DFT results

one Co atom on unsupported monolayer h-BN with a hole formed by removing one N and its three neighbours, its 6 rim atoms each bonded to one H, adsorption configuration, supercell of 74 atoms excluding the adatom by HSE06+rVV10 on r2SCAN+rVV10 geometries → highest filled level relative to the vacuum (on the atom's side) -4.04 eV, lowest empty level relative to the vacuum (on the atom's side) -2.09 eV
He–Mg pair (neutral atoms, isolated), most stable electronic state found by scalar-relativistic r2SCAN → highest occupied orbital energy (1.2 Å apart) -3.92 eV, highest occupied orbital energy (1.3 Å apart) -3.93 eV, highest occupied orbital energy (1.4 Å apart) -3.96 eV, highest occupied orbital energy (1.5 Å apart) -4.00 eV, highest occupied orbital energy (1.6 Å apart) -4.05 eV, highest occupied orbital energy (1.8 Å apart) -4.18 eV
clean Ru(0001), surface Ru atom (bonded to 9 Ru, and to O of the adsorbate; level with the adsorbate-free surface's top heavy atom) beside reacted AlMe2(OiPr) (split into C4H10AlO (on Ru) and CH3 (on Ru)), surface coverage 0.99 nm⁻² by RPBE ΔSCF on r2SCAN+rVV10 geometries (remark: its lab check passed, but had no case like this; other products may be lower) → core-level Ru 3d5/2 binding energy (from the Fermi level, calibrated to one measured line) 279.93 eV, core-level Ru 3d5/2 binding-energy shift (relative to the substrate's own line) -0.07 eV
amorphous In-Ga-Zn oxide (In:Ga:Zn = 1:1:4), O atom (neighbours Zn at 1.95 Å (which has 4 O), Zn at 1.97 Å (3 O), Zn at 2.00 Å (4 O), In at 2.30 Å (5 O); 1.88 Å from the defect) at an O vacancy (charge +2; the missing O was bonded to 1 In and 3 Zn; nearest metals In at 2.0 Å, Zn at 2.4 Å, Zn at 2.4 Å, Zn at 2.5 Å and Zn at 3.1 Å), 1 eV broadening, energy scale calibrated to ZnO's measured peak by LAK with a full core hole on r2SCAN geometries (remark: such values missed their lab check; a learned potential made the glass) → onset of the O K-edge absorption (where the cross-section reaches 0.25 Mb) 531.68 eV, centroid of the O K-edge absorption (over 528 to 548 eV) 538.36 eV, peak energy of the O K-edge absorption (1st of 4 peaks) 532.8 eV, peak energy of the O K-edge absorption (2nd of 4 peaks) 536.3 eV, peak energy of the O K-edge absorption (3rd of 4 peaks) 538.7 eV, peak energy of the O K-edge absorption (4th of 4 peaks) 541.0 eV
Co at the coincidence-lattice interface between Ir(111) and Si-terminated 3C-SiC(111), one impurity atom per 0.77 nm², near-coincidence match of 4:3 surface cells, in-plane rotation 30°, misfit accommodated by straining SiC 1.9% and 1.9% by DFT (PBEsol) (remark: the same calculation in r2SCAN missed its lab check; an idealized interface, with no sites tried inside the SiC; the conductor would break within itself first; includes a transfer of charge that parted faces wouldn't have) → Rice-Wang change in the work of separation per solute atom (negative if embrittling) (solute on the SiC fracture surface) 0.33 eV
α-Al2O3 [R-3c], Si on Al's site next to a vacancy of Al, charge 0, spin 1, about C1 symmetry by HSE06 hybrid DFT → net spin on all the Al atoms -0.03 electrons, net spin on all the O atoms 2.03 electrons, net spin on all the Si atoms 0.00 electrons
antipolar Pbca-HfO₂ with 6.25% of the host cations replaced by silicon, in-plane cell vectors of the polar phase's (111) plane scaled by -2% biaxial strain, own orientation of lowest energy, one special quasi-random Hf₃₀Si₂O₆₄ cell by HSE06 on r2SCAN+rVV10 geometries (remark: not checked against measurements) → calculated band gap (counting any defect levels) 5.62 eV
an antiparallel bilayer of PtSe2 on HfSe2 midway between AbC AcB and AbC BaC stacking, sites lettered from the bottom, anions in capitals, strained to a common lattice by rev-vdW-DF2 (remark: not checked against measurements) → electrostatic potential step (vacuum above minus below) -66.8 mV
amorphous In-Zn oxide (In:Zn = 1:1), In atom (neighbours O at 2.09, 2.15, 2.20, 2.28 and 2.35 Å; H at 1.97 Å; nearest metal In at 3.36 Å; 1.97 Å from the defect) at an O vacancy holding one H (charge +1; as H on metal; the missing O was bonded to 4 In; nearest metals In at 2.1 Å, In at 2.1 Å, In at 2.4 Å, In at 2.5 Å and In at 3.6 Å) by r2SCAN meta-GGA (remark: such values missed their lab check, which had only other elements; a learned potential made the glass) → quadrupole coupling C_Q of ¹¹⁵In 199 MHz, field-gradient asymmetry η 0.71
bare Mo(110), reaction [C4H9S]* + Ru(EtCp)2 → EtCp* + [C4H9S]Ru(EtCp) (Ru(EtCp)2 = bis(ethylcyclopentadienyl)ruthenium) at a full inhibitor layer of butanethiol (bound by BuSH → C4H9S* + ½ H2; 5.9 per nm²), 1.54 nm² cell, gas at 10 Pa by transition-state theory on rev-vdW-DF2//r2SCAN+rVV10 (remark: not checked against measurements; a structure isn't fully relaxed; an inhibitor lifts off the surface, over an unknown barrier; from a constrained structure, not a true saddle; the final products' energy is unknown; with estimated vibrations) → log10 of the net rate per site in s⁻¹, ignoring competing reactions (150 °C) -103.6, log10 of the net rate per site in s⁻¹, ignoring competing reactions (250 °C) -84.1, log10 of the net rate per site in s⁻¹, ignoring competing reactions (350 °C) -70.8
Mg/Zr co-substituted wurtzite GaN with cation-site fractions of 16.7% Mg and 16.7% Zr, (0001) film, 0% biaxial strain, one Ga₃₂Mg₈Zr₈N₄₈ SQS, single-domain by DFT-LDA (remark: not checked against measurements) → piezoelectric constant e33 1.97 C/m², piezoelectric constant e31 -0.54 C/m², piezoelectric constant e15 -0.32 C/m², piezoelectric constant e31,f of a clamped film -1.49 C/m²
dissociative attachment process e + AlF(OH) → F⁻ + Al(OH) in the gas phase by B2GP-PLYP-D3(BJ)//ωB97X-D3(BJ) (remark: not checked against measurements) → thermochemical threshold energy at 0 K 1.29 eV
H₃O⁺-assisted aqueous reaction of HF with the low-k SiOCH model cluster Si(CH₃)₂(OH)-OSi(OH)₃ that breaks the Si–O bond, explicit solvation by 3 extra waters, 1 molar etchant in preassociated form, direct channel, not via an adduct by r2SCAN-D4/SMD//B3LYP-D4 (remark: this method missed its lab check; a lower path may exist) → Gibbs energy barrier at 25 °C (largest rise from the reactants or any minimum reached first) 72.3 kJ/mol, log10 of the Eyring rate per bond in s⁻¹ (25 °C, 1 mol/L of preassociated etchant) 0.1
TaSi₂ (tantalum disilicide) [P6₂22, No. 180], Ru diffusing by the vacancy mechanism, Ta-site species + V_Ta pair, chemical-potential range cut off by elemental precipitation or spontaneous vacancies, stability against other compounds not imposed by r2SCAN meta-GGA (remark: this method missed its lab check; an upper bound; diffusion in real samples may be far faster) → activation energy of diffusion with equilibrium vacancies (Ta-rich) 9.05 eV, activation energy of diffusion with equilibrium vacancies (Si-rich) 7.67 eV
the reaction chain-C6* → CCCCC* + C* on Co/Si-terminated CoSi(100), chain-C6: a chain of bare carbon atoms by harmonic transition-state theory on r2SCAN+rVV10//rev-vdW-DF2 (remark: the same calculation in rev-vdW-DF2 missed its lab check on barriers; the barrier may be far too high, as the path may not begin at the reactant's lowest pose; the slab's lower magnetic state isn't used) → log10 of the forward rate constant in s⁻¹ (200 °C) -2.6, log10 of the forward rate constant in s⁻¹ (300 °C) 0.0, log10 of the forward rate constant in s⁻¹ (400 °C) 1.8
a-AlOF, reaction Al* + 3 F* + TMEDA(g) → Al vacancy + AlF3(TMEDA)(g) (TMEDA = tetramethylethylenediamine) at a top Al atom (originally bonded to 4 F and 2 O), on a reconstructed surface, cell area 1.39 nm² by HSE06-D3(BJ)//r2SCAN+rVV10 (remark: not checked against measurements; one site of one small amorphous model) → overall reaction energy per atom removed 3.16 eV
gas-phase reaction e + Co(OH) → OH⁺ + Co + 2e by ωB97M-V//ωB97X-D3(BJ) (remark: not checked against measurements; spin-contaminated) → thermochemical threshold energy at 0 K 16.73 eV
parallel bilayer of HfS2 on H-MoTe2 with its upper layer shifted 5/6 of the cell's long diagonal from AbA AbC stacking, sites lettered from the bottom, anions in capitals, strained to a common lattice, AbA BcA is at 1/3 by r2SCAN+rVV10 (remark: not checked against measurements; rough, as the gap is nearly or fully closed) → energy relative to AbA BcA stacking 54.29 meV per unit cell, interlayer spacing between the facing atomic planes 3.642 Å, electrostatic potential step (vacuum above minus below) -162.1 mV
zinc blende gallium arsenide, substitutional Si on the As site neighboring the H interstitial, charge 0, nearly C3v symmetry, local vibrational mode: the 5th highest of 6, a bend or wag of H across its bonds to Si and Ga by r2SCAN meta-GGA → share of the mode's kinetic energy (on the defect's H) 0.59, share of the mode's kinetic energy (on a Ga 1.70 Å from the defect's H) 0.11, share of the mode's kinetic energy (on a nearby As, the higher in share of 2 such) 0.07, share of the mode's kinetic energy (on a nearby As, the lower in share of 2 such) 0.07, share of the mode's kinetic energy (on a Ga 2.37 Å from the defect's Si, the higher in share of 2 such) 0.05, share of the mode's kinetic energy (on a Ga 2.37 Å from the defect's Si, the lower in share of 2 such) 0.04
aqueous-phase reaction of two molecules of HF with the Si model cluster Si(SiH₃)₂(OH)-SiH₃ that breaks the Si–Si bond, extra explicit H2O: 3, etchant: 1 mol/L, preassociated, mechanism: associative by r2SCAN-D4/SMD//B3LYP-D4 (remark: this method missed its lab check; the change with temperature is unreliable) → log10 of the Eyring rate per bond in s⁻¹ (80 °C, 1 mol/L of preassociated etchant) -4.2
clean Cu(111), reaction RuCp2 → C10H9Ru* + H* (by C-H scission; RuCp2 = bis(cyclopentadienyl)ruthenium) at a full inhibitor layer of acetylacetone (enol) (bound by Hacac → C5H7O2* + ½ H2; 2.7 per nm²), less one molecule per cell,, simulation cell cross-section 1.48 nm² by r2SCAN+rVV10 (remark: not checked against measurements; the inhibitors move aside, over an unknown barrier) → transition-state energy (relative to the separated reactants) 0.33 eV, activation barrier (from the adsorbed state) 1.35 eV, shift of the transition-state energy by the inhibitor (inhibited less uninhibited surface, each at its best site) 0.11 eV, reaction energy (from the separated reactants to the adsorbed products) -0.65 eV
As–Pd pair (neutral atoms, isolated), lowest state found, referenced to the free atoms by scalar-relativistic LDA (remark: not checked against measurements) → interaction energy (1.3 Å apart) 36.65 eV, interaction energy (1.4 Å apart) 21.16 eV, interaction energy (1.5 Å apart) 11.44 eV, interaction energy (1.6 Å apart) 5.326 eV, interaction energy (1.8 Å apart) -0.778 eV, interaction energy (2 Å apart) -2.793 eV
reaction W((CH3)3CN)2(N(CH3)2)2* + H* → W((CH3)3CN)2(N(CH3)2)* + HN(CH3)2* on W(110) by rev-vdW-DF2 (remark: this method missed its lab check) → activation barrier from the separately adsorbed reactants 1.48 eV
Mo(CO)₃ adsorbed on the Mo/N-terminated (001) surface of β-Mo₂N by optB88-vdW//rev-vdW-DF2 (remark: the same calculation in rev-vdW-DF2 missed its lab check; some starts fell apart, so it may be short-lived) → formation energy (against Mo(s), CH4(g), H2O(g) and H2(g)) 3.66 eV